{"formula": "4H-CSi", "case": "N-H pair (N_C–H_i), 4H polytype, charge +1, spin 1/2, on the quasi-cubic site of C, about Cs symmetry, nucleus: Si with 4 C at 1.88 to 1.90 Å, 3.94 Å from the atom with the most spin, mean of 2 alike", "xc": "HSE06", "remark": "this charge is never the stable one; the isotropic part lacks core polarization", "isotropic hyperfine constant a(²⁹Si) [MHz]": -28.0, "²⁹Si dipolar hyperfine coupling T (A∥ = a_iso + 2T) [MHz]": -4.29}
{"formula": "a-In–Ga–Zn–O with cation ratio In:Ga:Zn = 2:1:1", "case": "Ga atom (neighbours O at 1.78, 1.80 and 1.85 Å; nearest metal In at 3.04 Å; 2.18 Å from the defect) at an O vacancy (charge +1; the missing O was bonded to 3 In and 1 Ga; nearest metals In at 1.9 Å, Ga at 2.2 Å, In at 2.7 Å, In at 3.4 Å and In at 3.6 Å)", "xc": "LAK on r²SCAN geometries", "remark": "a learned potential made the glass; this form is never the stable one in HSE06", "l = 0 component of the spin population in the atom's PAW augmentation sphere [electrons]": 0.029, "p-orbital spin population in the atom's PAW sphere [electrons]": 0.054, "on-site d spin population (PAW sphere) [electrons]": 0.015}
{"formula": "amorphous In-Ga oxide (In:Ga = 1:1)", "case": "In atom (with a share of the trapped electrons; neighbours O at 2.14, 2.17, 2.20 and 2.32 Å; nearest metal In at 3.04 Å; 5.16 Å from the defect) at interstitial H (charge -1; as a hydroxyl; nearest metals In at 2.4 Å, Ga at 2.5 Å, In at 2.5 Å, In at 2.7 Å and Ga at 3.0 Å)", "xc": "r2SCAN", "remark": "a learned potential made the glass; metals trap two of the electrons, and in HSE06 such forms are almost never as stable as charge +1; includes a lasting rearrangement of the glass", "increase in s-electron count within the atomic sphere relative to the same atom without the defect": 0.12}
{"formula": "reaction of HF with SiH2F–GeH3 (model compound for SiGe) that cleaves the Si–Ge linkage in aqueous solution", "case": "3 additional explicit water molecules, 1 M etchant, associative mechanism", "xc": "PBE0-D3(BJ)/SMD//B3LYP-D4", "remark": "this method missed its lab check; ωB97M-V's barriers for Ge and SiGe are far above those from measured etch rates", "Gibbs free energy barrier at 25 °C (largest rise from the reactants or any preceding minimum) [kJ mol⁻¹]": 71.7, "log10 of the Eyring rate constant per bond (s⁻¹) at 25 °C and 1 M etchant": 0.2}
{"formula": "an O vacancy with added 2 Cl near the interface of amorphous Al2O3 on amorphous InGaZnO4", "case": "0.2 Å into the amorphous InGaZnO4 from interface 1", "xc": "HSE06", "remark": "one site in one model; a lower structure may be missing; not checked against measurements", "binding energy of 2 Cl relative to free atoms (positive = bound), in charge state +2 before and after [eV]": 2.02, "total energy gain from adding 2 free Cl atoms, with the Fermi level at the top of the valence band of amorphous InGaZnO4 [eV]": 2.02, "E_bind(2 Cl) referenced to free atoms, positive for binding, at EF = midgap of a-InGaZnO4 [eV]": 2.02, "total binding energy with respect to 2 isolated Cl atoms (positive = stable), Fermi level at the a-InGaZnO4 conduction band edge [eV]": 4.20}
{"formula": "single copper adatom on copper (100) with a quarter-monolayer nitrogen coverage", "xc": "r²SCAN+rVV10", "remark": "not checked against measurements; the added element's arrangement is assumed", "ΔE_hop, easy direction [eV]": 0.778}
{"formula": "Cl-adsorbed freestanding monolayer MoSe2", "case": "surface coverage 0.66 /nm²", "xc": "r²SCAN+rVV10", "shortest Cl(adsorbate)-Se(surface) bond length [Å]": 2.53}
{"formula": "gas-phase dissociation GaF3(C2H4)⁺ (in loosely held pieces) → GaF3 + C2H4⁺", "xc": "ωB97M-V//ωB97X-D3(BJ)", "remark": "not checked against measurements", "0 K dissociation energy [eV]": 0.49}
{"formula": "H_O (one H on an O site) in amorphous In-Ga-Zn oxide with In:Ga:Zn = 5:1:6", "case": "charge: -1, H–Zn bond: 1.60 Å, H–In bond: 1.96 Å, nearest O to H: 2.53 Å", "xc": "r2SCAN", "remark": "a learned potential made the glass; this method's wavenumbers just missed their lab check", "harmonic ν_max of H [cm-1]": 1740, "Bader charge of the hydrogen atom [e]": -0.42}
{"formula": "tetragonal HfO4Si", "sg": "I4_1/amd", "case": "oxygen divacancy (V_O–V_O), charge -3, spin 1/2, about C1 symmetry, nucleus: O with 1 Si at 1.62 Å and 2 Hf at 2.09 to 2.26 Å, 2.26 Å from the atom with the most spin", "xc": "r²SCAN on HSE06 geometries", "electric quadrupole interaction constant eQV_zz/h of O-17 [MHz]": -3.02, "integrated spin magnetization in the atom's Voronoi volume [electrons]": 0.046}
{"formula": "reaction Mo((CH3)3CN)2(N(CH3)2)2* → Mo((CH3)3CN)2(N(CH3)2)* + N(CH3)2* on Mo(110) precovered with 24.0 B per nm²", "case": "1.75 nm² of surface per periodic cell", "xc": "rev-vdW-DF2", "remark": "the search may have missed a lower arrangement of the layer", "d(Mo–N) at the transition state for the bond being cleaved [Å]": 2.90, "TS imaginary mode frequency with a frozen slab (absolute value) [cm-1]": 85, "net adsorbate charge at the transition state from Bader analysis [e]": -0.29, "ZPE(TS) − ZPE(reactant state) [eV]": -0.01}
{"formula": "the gas-phase dissociation TaOCl3⁺ → TaOCl2 + Cl⁺", "xc": "ωB97M-V//ωB97X-D3(BJ)", "remark": "not checked against measurements", "0 K dissociation energy [eV]": 6.46}
{"formula": "antiferrodistortive O3SrTi", "case": "Mg dopant on a Ti site (Mg_Ti), charge -1, spin 1/2, about C1 symmetry, nucleus: O with 2 Ti at 1.98 to 2.11 Å and 3 Sr at 2.68 to 2.79 Å, 2.38 Å from the atom with the most spin", "xc": "DD-PBE0 on HSE06 geometries", "remark": "this charge is never the stable one; some of the distortion may be the host's own", "¹⁷O hyperfine coupling (Axx + Ayy + Azz)/3 [MHz]": -37.8, "anisotropic ¹⁷O hyperfine coupling constant b (A∥ = a + 2b) [MHz]": -66.8, "electric quadrupole interaction constant eQV_zz/h of O-17 [MHz]": -7.20, "integrated spin magnetization in the atom's Voronoi volume [electrons]": 0.424}
{"formula": "amorphous form of InGaZnO4", "case": "O atom (bonded to 1 In, 1 Ga and 2 Zn; 3.28 Å from the defect) at an O vacancy holding two H (charge 0; as two H on metals; the missing O was bonded to 1 In, 1 Ga and 1 Zn; nearest metals Ga at 1.9 Å, Zn at 2.3 Å, In at 2.5 Å, Ga at 2.8 Å and Ga at 3.1 Å)", "xc": "HSE06 on r²SCAN geometries", "remark": "such values missed their lab check; a learned potential made the glass; includes a lasting rearrangement of the glass", "electric quadrupole coupling constant C_Q of the O-17 nucleus [MHz]": 1.20}
{"formula": "IrAl", "sg": "Pm-3m", "case": "Cl on Al's site", "xc": "LAK + defect scattering theory", "remark": "not checked against measurements; may not be converged with the cell's size; spin-orbit coupling would change it", "specific residual resistivity (dilute limit) [μΩ cm per at.%]": 23.6}
{"formula": "cubic InP", "sg": "F-43m", "case": "(110) antiphase boundary, after in-plane rigid-body translation from the ideal structure, repeat period 29 Å", "xc": "HSE06 on r²SCAN geometries", "remark": "not checked against measurements", "theoretical decrease in band gap [eV]": 0.422, "VBM shift relative to the perfect crystal [eV]": 0.420, "CBM shift relative to the perfect crystal [eV]": -0.002, "theoretical band gap of the perfect crystal [eV]": 1.350}